Sn₂InSbSe₅ [No. 36]
functional: rVV10
a-axis length: 4.160 Å
lattice parameter b: 18.56 Å
cell length c: 13.27 Å
theoretical density: 5.633 g/cm³
mean nearest-neighbour (NN) spacing: 2.757 Å
mean layer spacing: 9.281 Å

CrPd₁₂Bi₃ [No. 123]
functional: DFT (r2SCAN)
a-axis length: 4.055 Å
cell length c: 16.19 Å

Nb2BGe [P63/mmc]
functional: DFT (r2SCAN)
a-axis length: 3.278 Å
cell length c: 12.80 Å

SrCoO₂Br [No. 63]
functional: DFT (r2SCAN)
a-axis length: 5.629 Å
lattice parameter b: 13.06 Å
cell length c: 5.253 Å

Al₂TaNbO₈ [No. 8], N_O defect (site 8 of 8), dopant: N, 12.5%
functional: hybrid DFT (HSE06)
a-axis length: 11.95 Å
lattice parameter b: 3.828 Å
cell length c: 6.538 Å
average distance from the dopant site to its 4 nearest neighbors: 2.036 Å
relative change in volume per atom: 1.244 %

Sc₂MnCo₃ [No. 164]
functional: DFT-PBEsol
a-axis length: 4.217 Å
cell length c: 5.183 Å
theoretical density: 6.692 g/cm³
mean nearest-neighbour (NN) spacing: 2.513 Å
mean separation ⟨d⟩ between manganese and its 8 closest neighbors: 2.575 Å

SrRhGe₂Si [No. 107]
functional: DFT (r2SCAN)
a-axis length: 4.420 Å
cell length c: 9.950 Å

Sr₂Pt₄Zn₃Al [No. 115]
functional: DFT (r2SCAN)
a-axis length: 4.263 Å
cell length c: 10.66 Å